Computed values

Formula  Symmetry  Theory  Result
BiNaSeTe  R3m  vdW-DF-C09  lowest q = 0 optical phonon frequency ν_opt (minus sign if imaginary) 78.57 cm-1
Sn5GeSi3C3  Cm  MACE-MPA-0 (machine-learned potential)  V/N 20.5 Å³ per atom